Calculated properties

a free-standing (011) film of 12 cation layers cut from monoclinic (P21/c) HfO2, bare / one-shot HSE06 on r2SCAN+rVV10 orbitals and geometries (remark: not checked against measurements) / surface energy γ (mean of both faces): 1.61 J/m^2 / excess energy over the monoclinic bulk crystal (space group P21/c): 312.7 meV per cation
free-standing (111) slab of polar orthorhombic (Pca21) ZrO₂ with 5 cation layers, P ∥ c, 2 H₂O(ads) per face and 1 H⁺ transferred (+ face → − face) per 46 Å² cell / one-shot HSE06 on r2SCAN+rVV10 orbitals and geometries (remark: not checked against measurements) / surface energy γ (mean of both faces, relative to the crystal and free H2O at 0 K): 0.36 J/m^2 / E_rel w.r.t. monoclinic P21/c bulk and H₂O(g) at 0 K: 164.3 meV per cation / E(parent bulk) − E(monoclinic P21/c bulk): 62.4 meV per cation / H₂O uptake energy per cell with respect to the clean slab (negative values favor uptake): -5.075 eV
M-phase (P21/c) Hf₀.₅Zr₀.₅O₂ (101) film with 12 layers of metal ions and vacuum on both sides, alternately stacked hafnium and zirconium planes, uncoated / PBEsol on r2SCAN+rVV10 geometries (remark: not checked against measurements) / surface energy γ (mean of both faces): 1.68 J/m^2 / excess energy over the monoclinic bulk crystal (space group P21/c): 359.0 meV per cation / absolute electrostatic potential energy difference between the vacuum regions on either side of the slab: 0.01 eV